Computed values

compound, symmetry, method, remark, result
tetragonal Al1 Rb1 S4 Zn2, "I-42m, no. 121", TM, doubtful, hole mass (harmonic mean over directions) 1.823 m_e
monoclinic Bi1 Rb2 Te4 Y1, "P2/m, no. 10", AM05, -, hole mass (harmonic mean over directions) 0.534 m_e
tetragonal Ge1 Li2 N2, "I4/mmm, no. 139", AM05, -, hole mass (harmonic mean over directions) 1.163 m_e; shear modulus (Hill average) 10.55 GPa; Young's modulus (Hill average) 29.20 GPa; elastic constant C11 58.10 GPa; elastic constant C12 17.66 GPa
monoclinic Ge2 Se6 Sn1, "C2/c, no. 15", AM05, doubtful, hole mass (harmonic mean over directions) 0.835 m_e
rhombohedral Al1 Sb1 Te1 Zn1, "R3m, no. 160", DFT (r2SCAN), -, hole mass (harmonic mean over directions) 0.216 m_e
orthorhombic Mg3 S1 Se1 Te1, "Imm2, no. 44", MVS, doubtful, hole mass (harmonic mean over directions) 0.757 m_e
tetragonal Al1 Ga1 O4 Po1, "I-4m2, no. 119", SCAN+rVV10, -, hole mass (harmonic mean over directions) 1.266 m_e
tetragonal Ag1 In5 S8, "P-42m, no. 111", SCAN, -, hole mass (harmonic mean over directions) 1.318 m_e
triclinic S4 Si1 Sn3 Te4, "P1, no. 1", HSE06+D3(BJ), doubtful, hole mass (harmonic mean over directions) 1.334 m_e
monoclinic Ca1 O3 Pd1, "C2/m, no. 12", DFT-PBEsol, doubtful, hole mass (harmonic mean over directions) 1.995 m_e
monoclinic Ba2 Mg2 Se1 Te3, "Pm, no. 6", DFT (LDA), -, hole mass (harmonic mean over directions) 0.255 m_e; energy of mixing from BaMgTe2 and BaMgSe2 in the R3m structure 7.298 meV/atom
monoclinic In1 S3 Sb1, "C2/m, no. 12", rVV10, doubtful, hole mass (harmonic mean over directions) 0.832 m_e
K2SrI4, C2/m, DFT (r2SCAN), doubtful, hole mass (harmonic mean over directions) 1.936 m_e
rhombohedral Cs2 K2 P2 Zn1, "R-3m, no. 166", DFT (r2SCAN), -, hole mass (harmonic mean over directions) 1.896 m_e
monoclinic O7 Sb2 Te2, "C2/m, no. 12", DFT (LDA), -, hole mass (harmonic mean over directions) 1.036 m_e
KGaPH, P3m1, DFT-PBEsol, doubtful, hole mass (harmonic mean over directions) 0.299 m_e